Simulation summary

DFT (PBEsol) predicts that tetragonal DyRu4B4 (dysprosium ruthenium boride) in No. 142 has a plasma frequency along the a axis of 2.4 eV and an ω_p (E ∥ c) of 2.0 eV.
DFT (r2SCAN) gives Sr2Sn2AsP in P4mm a plasma frequency ω_p of 4.0 eV, an RMS Fermi speed of 0.80 ×10⁶ m/s, a logarithmic moment ω_ln of the Eliashberg function of 8.1 meV, an α²F(ω)/ω-weighted RMS phonon energy of 11 meV, an electron-phonon coupling constant λ times mean square phonon energy of 73 meV² and a median phonon energy weighted by α²F(ω)/ω of 7.4 meV.